First-principles data

With r²SCAN+D3(BJ), we obtain for Rb5CuAs2 (rubidium copper arsenide) (R-3m, #166) (on the lattice of Cs5CuAs2) a calculated band gap of 0.50 eV.
Calculations on TiSnPtSe6 (P312) (at 6 GPa) with SCAN+rVV10 yield a calculated band gap of 0.00 eV.
Calculations on MnBGe (P21/m) with HSE (remark: doubtful) yield a calculated band gap of 0.37 eV.
Calculations on USSe (Pnma, #62) (+1.5% uniaxial strain along [100], other dimensions held) with HSE (remark: doubtful) yield a calculated band gap of 0.27 eV.